r2SCAN meta-GGA predicts that BiCuPdS₃ in P2₁2₁2₁, #19 has an E_f of -0.44 eV/atom. rev-vdW-DF2 gives Ga2S5 in C2/m an E_f of -0.39 eV/atom. r2SCANh predicts that Ti₂SnO₆ in Pnnm, #58 has an E_f of -2.84 eV/atom. r2SCAN meta-GGA predicts that Ag₂ZnIn₂S₅ in C222₁, #20 has an E_f of -0.64 eV/atom. r2SCAN meta-GGA gives Pr₂Ni₂Cd in P4/mbm, #127 an E_f of -0.31 eV/atom. r2SCAN+rVV10 predicts that CsCdI₃ in P6₃/mmc, #194 has an E_f of -1.15 eV/atom. HSE06 hybrid DFT predicts that TiSn4O10 in P-421m has an E_f of -1.97 eV/atom. r2SCAN+rVV10 gives KAgZrTe3 in P21/m an E_f of -0.95 eV/atom. HSE06 hybrid DFT predicts that chalcopyrite In₀.₅Ga₀.₅P has an E_f of -0.42 eV/atom. HSE06 hybrid DFT gives GeSi₂S₆ in C2/c, #15 an E_f of -0.55 eV/atom. DFT (PBEsol) predicts that YIn₂Sn in P4/mmm, #123 has an E_f of -0.51 eV/atom. r2SCAN+U predicts that Sr₂MgMoO₆ in I4/m, #87 has an E_f of -2.87 eV/atom. r2SCAN+rVV10 gives Y3NiSn2 in Pnma an E_f of -0.79 eV/atom. r2SCAN meta-GGA predicts that MnCoSn₄ in I4/m, #87 has an E_f of 0.07 eV/atom. DFT (PBEsol) predicts that Zr₄In₂N in I4₁/amd, #141 has an E_f of -0.82 eV/atom. r2SCAN+rVV10 gives Mg2HgZnSe4 in I-42m an E_f of -0.98 eV/atom.